Relaxed structures from a DFT study of these cases:
- W on Ga's site with added H near the interface of amorphous Al2O3 on β-Ga2O3(-201)
- W on Ga's site near the interface of amorphous Al2O3 on β-Ga2O3(-201)

They can include metastable forms and reference structures, such as a clean host or a free molecule. Learned potentials proposed many of the starting structures, and made any amorphous part.

A periodic cell (Al48Ga59O162W, net moment 1 μB), relaxed in r2SCAN:
270
Lattice="10.5862 0 0 0.3246 10.5813 0 0 0 25.3893" pbc="T T T"
Al 0.46 9.932 0.026
Ga 5.971 8.68 0.124
Ga 3.682 6.654 0.214
Ga 9.879 2.252 0.343
Ga 7.828 0.144 0.414
Ga 1.692 4.231 0.446
O 3.382 4.853 0.811
O 5.45 6.94 0.777
O 7.607 9.075 1.028
O 0.984 2.666 1.08
O 0.402 5.514 1.062
O 4.765 9.951 1.092
O 9.59 0.468 1.172
O 3.882 1.908 1.23
O 6.207 4.018 1.151
O 8.391 6.133 1.15
O 6.654 1.434 1.252
O 2.61 7.693 1.27
O 10.491 8.493 1.297
O 1.849 10.428 1.304
O 8.811 3.386 1.393
Ga 6.46 5.881 2.013
Ga 4.344 3.76 2.079
Ga 2.081 1.598 2.225
Ga 1.042 7.184 2.233
Ga 8.694 8.022 2.178
Ga 3.215 9.273 2.157
Ga 5.07 0.79 2.412
Ga 7.273 2.897 2.474
Ga 9.385 4.946 2.468
Ga 10.845 10.112 2.623
O 4.943 5.306 3.12
O 7.125 7.357 3.146
O 2.766 3.209 3.151
O 9.9 6.716 3.246
O 3.319 0.38 3.288
O 5.509 2.522 3.323
O 7.671 4.636 3.347
O 2.075 6.033 3.419
O 4.288 8.188 3.409
O 1.495 8.83 3.394
O 9.264 9.443 3.449
O 0.633 1.073 3.483
O 6.457 10.253 3.5
O 8.329 1.765 3.589
O 10.525 3.93 3.559
Ga 3.789 6.494 3.949
Ga 5.991 8.53 4.007
Ga 7.797 0.099 4.146
Ga 10.013 2.264 4.14
Ga 1.665 4.358 4.062
Ga 3.197 0.523 5.144
Ga 9.758 6.89 5.117
Ga 5.384 2.649 5.18
Ga 7.569 4.773 5.195
Ga 1.385 8.96 5.231
O 4.895 0.964 5.717
O 9.27 5.217 5.728
O 0.85 7.29 5.745
O 7.076 3.09 5.751
O 3.065 9.439 5.758
O 4.229 3.844 5.927
O 1.497 4.496 5.93
O 6.416 5.967 5.932
O 3.668 6.612 5.862
O 8.612 8.062 5.94
O 5.863 8.714 5.894
O 7.689 0.266 5.987
O 2.066 1.722 5.953
O 9.874 2.398 5.989
O 10.801 10.168 5.982
Ga 4.865 5.381 6.919
Ga 1.907 6.237 6.941
Ga 7.061 7.492 6.942
Ga 4.108 8.354 6.931
Ga 0.505 1.148 6.967
Ga 8.11 2.034 7.001
Ga 2.688 3.251 6.954
Ga 10.296 4.153 6.977
Ga 9.231 9.597 6.969
Ga 6.257 10.487 6.963
O 9.321 0.783 7.994
O 6.558 1.443 8.01
O 0.926 2.912 7.985
O 8.744 3.572 8.019
O 3.119 5.022 7.968
O 0.367 5.664 8.021
O 5.288 7.123 7.964
O 2.539 7.775 7.977
O 7.462 9.234 7.981
O 4.723 9.891 7.989
O 1.541 0.096 8.225
O 3.723 2.206 8.221
O 5.886 4.336 8.226
O 8.082 6.433 8.222
O 10.257 8.538 8.23
Ga 1.377 8.987 8.71
Ga 3.25 0.514 8.761
Ga 5.416 2.647 8.785
Ga 7.584 4.761 8.798
Ga 9.779 6.851 8.786
Ga 9.184 0.933 9.838
Ga 0.78 3.065 9.831
Ga 3.019 5.113 9.812
Ga 5.208 7.254 9.814
Ga 7.345 9.383 9.831
O 0.292 1.383 10.411
O 2.478 3.476 10.424
O 6.876 7.705 10.435
O 9.029 9.833 10.42
O 4.657 5.621 10.469
O 5.876 0.021 10.608
O 3.109 0.642 10.641
O 8.032 2.126 10.632
O 10.2 4.238 10.64
O 4.065 8.472 10.61
O 1.241 9.104 10.614
O 5.289 2.789 10.663
O 7.468 4.904 10.679
O 1.832 6.293 10.68
O 9.68 7.001 10.671
Ga 1.339 0.352 11.622
Ga 4.687 10.029 11.627
Ga 6.492 1.546 11.652
Ga 3.538 2.422 11.662
Ga 8.652 3.648 11.661
Ga 5.707 4.533 11.704
Ga 0.193 5.727 11.715
Ga 7.888 6.638 11.704
W 2.432 7.856 11.685
Ga 10.03 8.761 11.66
O 10.722 10.287 12.629
O 4.735 1.179 12.722
O 1.994 1.825 12.666
O 6.929 3.3 12.748
O 4.137 3.963 12.682
O 6.341 6.061 12.719
O 8.521 8.177 12.687
O 2.892 9.618 12.685
O 7.527 0.458 12.846
O 9.715 2.587 12.845
O 9.109 5.415 12.791
O 0.649 7.514 12.809
O 5.684 8.923 12.848
O 1.304 4.694 12.868
O 3.498 6.834 13.009
Ga 9.227 0.904 13.362
Ga 0.817 3.013 13.411
Ga 7.369 9.37 13.432
Ga 2.975 5.111 13.506
Ga 5.225 7.274 13.498
Al 4.662 1.222 14.528
Al 6.878 3.39 14.547
Al 2.783 9.756 14.467
Al 9.124 5.499 14.616
Al 0.544 7.643 14.638
O 4.443 10.164 14.948
O 6.288 1.768 15.008
O 8.536 3.879 15.088
O 10.763 5.972 15.131
O 1.285 0.272 15.151
O 9.081 0.991 15.198
O 0.737 2.944 15.24
O 5.659 4.54 15.227
O 2.154 8.249 15.165
O 2.881 5.062 15.304
O 8 6.684 15.33
O 5.327 7.379 15.339
O 7.255 9.5 15.271
O 3.519 2.322 15.365
O 9.973 8.764 15.412
Al 1.847 1.735 16.03
Al 6.428 6.077 15.954
Al 7.296 0.686 16.129
Al 4.063 3.897 16.128
Al 9.629 2.743 16.229
Al 5.557 9.066 16.183
Al 10.484 10.367 16.193
Al 8.449 8.302 16.447
Al 1.345 5.15 16.469
Al 2.333 8.316 16.985
O 5.634 0.139 17.068
O 0.101 1.389 17.135
O 7.963 2.264 17.074
O 10.461 4.183 17.203
O 8.716 10.208 17.244
O 1.491 6.787 17.345
O 3.941 9.058 17.262
O 6.927 5.245 17.417
O 6.741 8.084 17.351
O 2.632 4.16 17.451
O 1.033 9.473 17.454
O 2.598 1.045 17.557
O 5.085 3.513 17.681
O 9.303 7.19 17.713
Al 4.084 0.149 17.929
Al 6.969 3.402 18.113
Al 1.068 0.438 18.301
Al 8.212 5.937 18.383
Al 3.799 4.109 18.742
Al 0.321 7.414 18.703
Al 7.791 0.534 18.834
Al 10.21 4.095 18.938
O 8.458 4.246 19.006
Al 6.621 8.267 19.128
O 6.62 1.906 19.176
O 10.698 5.741 19.563
O 2.098 7.902 19.614
O 4.362 0.441 19.674
O 4.167 5.56 19.662
O 7.478 6.803 19.733
O 4.915 8.339 19.711
O 7.542 9.629 19.713
O 9.151 0.685 19.887
O 0.467 2.862 19.862
O 10.295 8.581 19.925
O 1.171 0.164 19.965
O 3.482 2.93 20.014
Al 3.601 7.174 20.12
Al 5.209 2.06 20.288
Al 1.936 3.06 20.834
Al 4.408 9.709 20.803
Al 10.529 1.266 20.913
Al 1.226 9.096 20.859
Al 9.054 9.6 20.877
O 5.811 3.716 20.965
Al 5.027 5.295 21.343
Al 0.324 5.816 21.314
Al 7.984 6.492 21.408
O 1.661 4.654 21.675
O 9.238 5.233 21.838
O 4.086 6.857 21.801
O 2.912 9.416 21.77
O 8.643 8.029 21.931
O 10.597 10.232 21.923
O 5.394 1.47 21.979
O 1.569 1.812 21.963
O 0.905 7.325 21.997
O 6.404 6.233 22.082
O 5.548 9.31 22.08
O 9.495 2.204 22.232
O 8.143 10.553 22.31
Al 6.161 0.064 22.747
Al 5.607 3.13 22.767
O 4.288 4.401 22.764
Al 5.481 7.638 22.832
Al 8.89 3.728 22.897
Al 9.256 0.644 23.22
Al 2.648 4.752 23.177
O 7.193 3.699 23.487
Al 3.102 9.404 23.563
Al 1.739 1.711 23.687
Al 0.98 7.366 23.734
Al 8.625 8.28 23.684
O 6.916 7.956 23.993
O 3.058 0.525 24.1
O 2.063 3.398 24.153
O 2.193 6.13 24.208
O 9.867 7.031 24.234
O 4.267 8.155 24.184
O 1.522 8.949 24.257
O 0.235 1.02 24.356
O 5.273 2.413 24.407
O 9.759 4.139 24.4
O 9.41 9.722 24.399
O 6.203 10.493 24.498
O 8.261 1.665 24.666
Al 4.493 0.965 25.145
Al 6.823 2.876 25.148
Al 9.585 5.647 25.291

A periodic cell (Al48Ga59O162W, charge +2, net moment 1 μB), relaxed in r2SCAN:
270
Lattice="10.5862 0 0 0.3246 10.5813 0 0 0 25.3893" pbc="T T T"
Al 0.463 9.939 0.019
Ga 5.976 8.681 0.122
Ga 3.684 6.66 0.203
Ga 9.884 2.261 0.338
Ga 7.831 0.144 0.412
Ga 1.694 4.237 0.433
O 3.378 4.861 0.829
O 5.449 6.946 0.793
O 7.603 9.083 1.049
O 0.986 2.68 1.096
O 0.4 5.518 1.076
O 4.769 9.95 1.105
O 9.594 0.472 1.18
O 3.885 1.912 1.236
O 6.213 4.019 1.158
O 8.393 6.137 1.161
O 6.657 1.43 1.268
O 2.62 7.687 1.285
O 10.49 8.493 1.309
O 1.853 10.432 1.312
O 8.827 3.382 1.418
Ga 6.465 5.882 2.009
Ga 4.347 3.76 2.074
Ga 3.22 9.276 2.146
Ga 2.085 1.601 2.22
Ga 1.043 7.18 2.222
Ga 8.697 8.023 2.176
Ga 5.08 0.788 2.401
Ga 7.278 2.896 2.468
Ga 9.393 4.944 2.464
Ga 10.847 10.113 2.616
O 4.951 5.303 3.133
O 2.778 3.203 3.174
O 7.132 7.354 3.165
O 3.325 0.383 3.293
O 5.514 2.521 3.33
O 9.903 6.715 3.257
O 7.678 4.635 3.355
O 2.068 6.041 3.441
O 4.283 8.199 3.432
O 1.496 8.831 3.396
O 0.639 1.068 3.499
O 9.274 9.44 3.469
O 6.451 10.263 3.526
O 8.322 1.774 3.613
O 10.521 3.941 3.587
Ga 3.79 6.496 3.926
Ga 5.993 8.535 3.994
Ga 7.801 0.101 4.136
Ga 10.015 2.265 4.126
Ga 1.667 4.357 4.051
Ga 3.199 0.521 5.134
Ga 9.766 6.89 5.111
Ga 5.391 2.64 5.173
Ga 7.578 4.768 5.188
Ga 1.389 8.96 5.216
O 4.886 0.968 5.744
O 7.071 3.098 5.773
O 9.268 5.229 5.753
O 0.847 7.302 5.771
O 3.057 9.449 5.783
O 4.241 3.831 5.942
O 1.504 4.494 5.932
O 6.432 5.959 5.949
O 3.677 6.607 5.86
O 5.866 8.711 5.898
O 7.691 0.264 5.99
O 2.075 1.712 5.97
O 9.878 2.398 5.989
O 8.623 8.056 5.955
O 10.816 10.157 6.01
Ga 2.695 3.245 6.947
Ga 4.875 5.372 6.904
Ga 1.919 6.227 6.92
Ga 7.072 7.489 6.935
Ga 4.12 8.347 6.905
Ga 0.506 1.153 6.959
Ga 8.114 2.032 6.991
Ga 10.303 4.152 6.967
Ga 9.228 9.601 6.96
Ga 6.258 10.482 6.958
O 9.323 0.786 7.995
O 6.564 1.435 8.019
O 0.929 2.913 7.984
O 8.753 3.568 8.025
O 3.126 5.02 7.962
O 0.382 5.662 8.033
O 5.291 7.121 7.959
O 2.56 7.76 7.985
O 7.46 9.234 7.982
O 4.727 9.872 8.013
O 1.538 0.103 8.242
O 3.722 2.209 8.239
O 5.887 4.34 8.241
O 8.081 6.441 8.246
O 10.248 8.544 8.243
Ga 1.378 8.981 8.629
Ga 3.255 0.514 8.748
Ga 5.424 2.645 8.775
Ga 7.592 4.757 8.788
Ga 9.786 6.848 8.774
Ga 9.184 0.939 9.83
Ga 0.773 3.07 9.82
Ga 3.026 5.104 9.792
Ga 5.227 7.226 9.79
Ga 7.335 9.397 9.822
O 0.297 1.382 10.397
O 2.469 3.485 10.418
O 6.86 7.723 10.439
O 9.03 9.833 10.402
O 4.649 5.624 10.464
O 5.866 0.025 10.609
O 3.105 0.619 10.638
O 8.031 2.134 10.62
O 10.195 4.247 10.626
O 1.325 9.037 10.584
O 5.288 2.792 10.657
O 7.468 4.916 10.674
O 1.864 6.31 10.696
O 9.706 7.022 10.671
O 4.035 8.407 10.676
Ga 1.349 0.394 11.628
Ga 6.503 1.557 11.654
Ga 3.543 2.446 11.655
Ga 8.65 3.65 11.66
Ga 5.712 4.533 11.695
Ga 0.179 5.722 11.713
Ga 7.869 6.64 11.706
W 2.448 7.881 11.654
Ga 9.991 8.764 11.654
Ga 4.698 10.081 11.675
O 2.002 1.851 12.65
O 10.729 10.278 12.571
O 4.734 1.197 12.718
O 6.932 3.311 12.738
O 4.132 3.992 12.658
O 6.301 6.084 12.694
O 8.515 8.175 12.683
O 2.897 9.617 12.679
O 7.544 0.445 12.815
O 9.729 2.573 12.813
O 1.304 4.699 12.842
O 9.104 5.434 12.774
O 0.725 7.534 12.786
O 5.686 8.921 12.829
O 3.448 6.882 12.961
Ga 9.238 0.897 13.359
Ga 0.811 3.024 13.416
Ga 7.368 9.376 13.446
Ga 2.964 5.106 13.504
Ga 5.215 7.291 13.518
Al 4.664 1.24 14.543
Al 2.786 9.775 14.484
Al 6.888 3.405 14.555
Al 9.122 5.524 14.616
Al 0.56 7.665 14.66
O 4.452 10.174 14.922
O 6.297 1.778 14.98
O 1.285 0.309 15.114
O 8.553 3.896 15.055
O 0.183 5.989 15.097
O 9.084 0.994 15.179
O 0.743 2.978 15.233
O 5.666 4.563 15.212
O 2.167 8.266 15.17
O 3.518 2.349 15.347
O 2.893 5.099 15.287
O 7.989 6.706 15.307
O 5.309 7.391 15.336
O 7.249 9.51 15.268
O 9.972 8.783 15.396
Al 1.844 1.757 16.029
Al 6.43 6.099 15.967
Al 7.289 0.713 16.137
Al 4.071 3.918 16.127
Al 9.629 2.773 16.229
Al 5.552 9.085 16.194
Al 10.473 10.386 16.201
Al 1.345 5.166 16.471
Al 8.448 8.316 16.454
O 5.623 0.166 17.046
O 7.956 2.3 17.03
Al 2.332 8.337 17.015
O 0.101 1.416 17.118
O 10.461 4.205 17.196
O 8.711 10.228 17.239
O 1.473 6.806 17.325
O 6.732 8.091 17.342
O 3.942 9.085 17.254
O 2.643 4.182 17.429
O 6.942 5.253 17.409
O 1.035 9.51 17.435
O 2.597 1.068 17.547
O 5.09 3.528 17.667
O 9.299 7.198 17.702
Al 4.083 0.174 17.934
Al 6.973 3.409 18.11
Al 1.065 0.47 18.302
Al 8.223 5.934 18.389
Al 3.803 4.118 18.738
Al 0.314 7.41 18.708
Al 7.788 0.524 18.857
Al 10.214 4.094 18.937
O 8.462 4.24 18.999
Al 6.618 8.259 19.132
O 6.624 1.905 19.158
O 10.693 5.742 19.559
O 2.103 7.911 19.581
O 4.37 0.447 19.673
O 4.167 5.568 19.656
O 7.482 6.799 19.731
O 4.913 8.343 19.709
O 7.543 9.62 19.715
O 0.477 2.857 19.847
O 9.156 0.683 19.889
O 10.299 8.583 19.921
O 1.175 0.168 19.959
O 3.485 2.932 20
Al 3.599 7.179 20.12
Al 5.217 2.066 20.285
Al 1.942 3.059 20.827
Al 4.412 9.714 20.803
Al 10.534 1.266 20.917
Al 1.232 9.102 20.851
Al 9.06 9.592 20.884
O 5.815 3.72 20.955
Al 5.028 5.298 21.338
Al 0.325 5.814 21.314
Al 7.986 6.487 21.41
O 1.662 4.651 21.669
O 9.243 5.231 21.841
O 4.084 6.859 21.801
O 2.912 9.413 21.764
O 8.649 8.025 21.93
O 10.602 10.23 21.925
O 5.404 1.472 21.977
O 1.571 1.813 21.958
O 0.916 7.323 21.989
O 6.404 6.235 22.081
O 5.543 9.313 22.089
O 9.499 2.204 22.236
O 8.146 10.545 22.316
Al 6.162 0.064 22.75
Al 5.611 3.134 22.761
O 4.29 4.401 22.758
Al 5.483 7.637 22.831
Al 8.895 3.729 22.9
Al 9.259 0.645 23.218
Al 2.651 4.752 23.169
O 7.196 3.703 23.487
Al 3.105 9.402 23.557
Al 1.741 1.712 23.681
Al 0.984 7.367 23.726
Al 8.628 8.285 23.68
O 6.919 7.958 23.998
O 3.058 0.523 24.1
O 2.066 3.399 24.153
O 2.192 6.124 24.216
O 9.872 7.036 24.236
O 4.267 8.148 24.193
O 1.527 8.948 24.262
O 0.239 1.025 24.362
O 5.273 2.419 24.408
O 9.758 4.136 24.416
O 9.409 9.726 24.408
O 6.206 10.496 24.508
O 8.261 1.673 24.678
Al 4.491 0.973 25.136
Al 6.823 2.882 25.137
Al 9.586 5.655 25.291

A periodic cell (Al48Ga59O162W, charge +1), relaxed in r2SCAN:
270
Lattice="10.5862 0 0 0.3246 10.5813 0 0 0 25.3893" pbc="T T T"
Al 0.459 9.936 0.025
Ga 5.971 8.679 0.126
Ga 3.679 6.657 0.212
Ga 9.878 2.257 0.344
Ga 7.827 0.143 0.417
Ga 1.688 4.235 0.441
O 3.375 4.857 0.827
O 5.446 6.942 0.792
O 7.601 9.078 1.045
O 0.981 2.675 1.093
O 0.395 5.516 1.077
O 4.763 9.95 1.106
O 9.589 0.469 1.181
O 3.88 1.91 1.239
O 6.206 4.018 1.16
O 8.387 6.134 1.165
O 6.651 1.43 1.268
O 2.612 7.688 1.287
O 10.486 8.491 1.311
O 1.848 10.43 1.315
O 8.816 3.384 1.414
Ga 6.459 5.881 2.017
Ga 4.342 3.759 2.082
Ga 2.079 1.599 2.227
Ga 1.038 7.181 2.235
Ga 8.692 8.022 2.183
Ga 3.215 9.274 2.158
Ga 5.072 0.789 2.412
Ga 7.272 2.895 2.477
Ga 9.384 4.944 2.473
Ga 10.842 10.111 2.624
O 4.943 5.304 3.131
O 2.768 3.204 3.17
O 7.125 7.355 3.162
O 3.318 0.383 3.298
O 5.507 2.522 3.333
O 9.896 6.714 3.26
O 7.67 4.635 3.357
O 2.068 6.034 3.435
O 4.284 8.193 3.425
O 1.49 8.831 3.403
O 0.632 1.071 3.496
O 9.264 9.442 3.465
O 6.452 10.258 3.519
O 8.323 1.767 3.607
O 10.519 3.932 3.579
Ga 3.785 6.494 3.941
Ga 5.989 8.533 4.006
Ga 7.796 0.099 4.149
Ga 10.01 2.263 4.141
Ga 1.661 4.355 4.061
Ga 3.194 0.524 5.147
Ga 9.757 6.888 5.124
Ga 5.382 2.647 5.184
Ga 7.566 4.77 5.199
Ga 1.381 8.961 5.231
O 4.889 0.965 5.73
O 9.264 5.219 5.739
O 7.071 3.091 5.762
O 0.846 7.294 5.757
O 3.058 9.443 5.769
O 4.228 3.842 5.934
O 1.494 4.491 5.933
O 6.415 5.965 5.941
O 3.668 6.609 5.859
O 5.864 8.714 5.898
O 7.688 0.264 5.996
O 2.065 1.717 5.968
O 9.871 2.394 5.996
O 8.613 8.059 5.953
O 10.802 10.164 5.999
Ga 4.861 5.38 6.921
Ga 1.907 6.229 6.933
Ga 7.059 7.491 6.947
Ga 4.112 8.351 6.918
Ga 0.502 1.148 6.975
Ga 8.108 2.032 7.005
Ga 2.685 3.253 6.959
Ga 10.292 4.15 6.98
Ga 9.227 9.598 6.977
Ga 6.255 10.487 6.969
O 9.319 0.783 8.007
O 6.553 1.444 8.012
O 0.919 2.907 7.992
O 8.738 3.573 8.018
O 3.113 5.024 7.967
O 0.362 5.664 8.017
O 5.284 7.126 7.961
O 2.551 7.763 7.973
O 7.46 9.236 7.99
O 4.718 9.886 7.995
O 1.54 0.086 8.231
O 3.726 2.206 8.211
O 5.886 4.335 8.22
O 8.079 6.431 8.222
O 10.258 8.534 8.234
Ga 1.382 8.97 8.681
Ga 3.248 0.52 8.753
Ga 5.413 2.651 8.78
Ga 7.58 4.761 8.794
Ga 9.775 6.848 8.784
Ga 0.78 3.054 9.842
Ga 2.978 5.144 9.816
Ga 5.187 7.263 9.809
Ga 7.349 9.382 9.843
Ga 9.195 0.921 9.854
O 0.309 1.361 10.41
O 2.479 3.481 10.405
O 4.64 5.627 10.441
O 6.858 7.707 10.426
O 9.047 9.814 10.418
O 5.89 0.03 10.609
O 3.116 0.669 10.619
O 8.04 2.122 10.628
O 10.187 4.224 10.629
O 1.307 9.053 10.602
O 5.296 2.796 10.651
O 7.458 4.902 10.668
O 1.781 6.27 10.691
O 9.651 7.006 10.658
O 4.076 8.482 10.663
Ga 1.374 0.36 11.64
Ga 3.541 2.438 11.643
Ga 6.505 1.554 11.66
Ga 8.652 3.646 11.67
Ga 5.7 4.538 11.677
Ga 0.192 5.718 11.708
Ga 7.872 6.633 11.694
W 2.451 7.882 11.674
Ga 10.019 8.73 11.673
Ga 4.703 10.066 11.656
O 10.743 10.258 12.605
O 4.755 1.207 12.716
O 2.007 1.841 12.657
O 6.93 3.303 12.737
O 4.133 3.985 12.653
O 6.303 6.073 12.689
O 8.515 8.162 12.687
O 2.967 9.685 12.658
O 7.549 0.442 12.831
O 9.726 2.561 12.829
O 9.087 5.401 12.775
O 0.639 7.456 12.771
O 5.703 8.919 12.849
O 1.298 4.673 12.867
O 3.455 6.869 12.969
Ga 9.247 0.881 13.36
Ga 0.815 3.004 13.42
Ga 7.379 9.366 13.445
Ga 2.961 5.104 13.492
Ga 5.216 7.287 13.502
Al 2.793 9.769 14.444
Al 4.67 1.23 14.529
Al 6.887 3.391 14.544
Al 9.124 5.501 14.607
Al 0.546 7.645 14.614
O 4.454 10.169 14.938
O 6.3 1.767 14.997
O 1.293 0.284 15.127
O 8.548 3.877 15.072
O 10.765 5.975 15.112
O 2.156 8.258 15.136
O 9.089 0.983 15.188
O 0.744 2.951 15.243
O 5.668 4.546 15.214
O 2.894 5.084 15.285
O 7.997 6.687 15.312
O 5.317 7.378 15.331
O 7.26 9.499 15.274
O 3.524 2.333 15.353
O 9.977 8.767 15.393
Al 1.854 1.737 16.027
Al 6.431 6.083 15.956
Al 7.3 0.69 16.131
Al 4.07 3.908 16.119
Al 9.636 2.749 16.231
Al 5.557 9.071 16.183
Al 10.485 10.367 16.193
Al 8.454 8.302 16.446
Al 1.346 5.158 16.462
Al 2.334 8.322 16.964
O 5.636 0.142 17.064
O 0.106 1.391 17.128
O 7.967 2.27 17.06
O 10.465 4.189 17.199
O 8.721 10.209 17.242
O 1.493 6.795 17.33
O 6.737 8.077 17.342
O 3.942 9.062 17.251
O 2.642 4.171 17.431
O 6.939 5.244 17.408
O 1.04 9.479 17.439
O 2.603 1.048 17.551
O 5.09 3.52 17.671
O 9.307 7.191 17.705
Al 4.088 0.151 17.93
Al 6.974 3.402 18.108
Al 1.073 0.442 18.297
Al 8.22 5.934 18.382
Al 3.802 4.111 18.734
Al 0.327 7.414 18.702
Al 7.788 0.528 18.84
Al 10.214 4.094 18.936
O 8.461 4.242 19.002
Al 6.619 8.26 19.125
O 6.62 1.905 19.169
O 10.698 5.74 19.56
O 2.094 7.897 19.614
O 4.364 0.439 19.674
O 4.167 5.559 19.661
O 7.48 6.799 19.729
O 4.913 8.337 19.711
O 7.54 9.622 19.712
O 9.146 0.682 19.894
O 0.469 2.859 19.859
O 10.295 8.58 19.923
O 1.168 0.162 19.961
O 3.482 2.93 20.004
Al 3.599 7.171 20.12
Al 5.211 2.06 20.287
Al 1.938 3.058 20.83
Al 4.407 9.707 20.804
Al 10.528 1.265 20.913
Al 1.226 9.095 20.857
Al 9.053 9.594 20.877
O 5.811 3.714 20.967
Al 5.026 5.293 21.342
Al 0.324 5.814 21.312
Al 7.984 6.488 21.406
O 1.661 4.651 21.674
O 9.24 5.231 21.842
O 4.083 6.856 21.803
O 2.909 9.414 21.771
O 8.643 8.025 21.931
O 10.598 10.23 21.927
O 5.395 1.468 21.982
O 1.57 1.812 21.961
O 0.905 7.321 22.001
O 6.403 6.232 22.081
O 5.541 9.309 22.089
O 9.495 2.203 22.24
O 8.141 10.544 22.32
Al 6.157 0.061 22.751
Al 5.606 3.13 22.766
O 4.287 4.401 22.767
Al 5.48 7.634 22.832
Al 8.891 3.729 22.901
Al 9.256 0.641 23.219
Al 2.647 4.751 23.175
O 7.192 3.7 23.493
Al 3.1 9.401 23.562
Al 1.737 1.711 23.685
Al 0.976 7.365 23.736
Al 8.623 8.284 23.681
O 6.915 7.955 23.999
O 3.054 0.522 24.106
O 2.061 3.398 24.157
O 2.188 6.123 24.22
O 9.864 7.034 24.243
O 4.263 8.148 24.194
O 1.522 8.946 24.267
O 0.235 1.022 24.364
O 5.27 2.415 24.413
O 9.754 4.136 24.415
O 9.407 9.723 24.408
O 6.2 10.493 24.508
O 8.257 1.669 24.681
Al 4.488 0.968 25.145
Al 6.819 2.879 25.146
Al 9.58 5.651 25.298
